DFT results

With PBEsol, we obtain for the (10-10) surface of Pd6Ge2S [P-62m] (6.0 Å film) a density of states within about 0.2 eV of the Fermi level of 0.319 states/eV per atom.
With PBEsol, we obtain for a neutral vacant C site (Va$_{C}$) (site 1 of 3) in Zr$_{7}$C$_{3}$N$_{4}$ [Cm, monoclinic] (pure-element reservoirs, 42-atom supercell) a formation energy of 1.35 eV.
Calculations on Ru$_{2}$BaSb$_{2}$ [Fmmm, orthorhombic] with PBEsol (remark: doubtful: it relaxed to a cell whose proportions differ from the given one's by over 8%) yield a volume of 23.5 Å³/atom.
Calculations on the (111) surface of Na2PdH6 [Fm-3m] (12.5 Å film) with HSE06 yield a calculated smallest direct gap of 4.274 eV.
Calculations on a neutral vacant Te site (Va$_{Te}$) (site 9 of 10) in ordered Mg$_{0.1}$Cd$_{0.1}$Zn$_{0.8}$Te [P1, triclinic] (40-atom supercell) with WC yield a calculated widest gap near the Fermi level of 1.401 eV and a calculated gap between filled and empty levels of 1.401 eV.
With LDA, we obtain for neutral N in an interstitial position (N$_{i}$) in VTi$_{3}$C$_{2}$ [P6$_{3}$/mmc, hexagonal] (pure-element reservoirs, 48-atom supercell) (remark: doubtful: it includes the strain energy of another functional's geometry) a formation energy of -5.18 eV.
Calculations on Pb substituting for Mo (site 2 of 2) in Zn3Mo2O9 [P21/m] (1 in 4) with HISS yield a calculated gap between filled and empty levels of 1.137 eV, a net spin moment of the cell of 2 μB and a largest spin moment on one atom of 0.867 μB.
Calculations on a neutral Al-on-Ru antisite (next to 6 Al, 6 Ru and 2 Ta) in TaRu5Al4 [P-1] (30-atom cell, from the pure elements) with HSE06 (remark: doubtful: it includes the strain energy of another functional's geometry) yield a formation energy of 0.66 eV.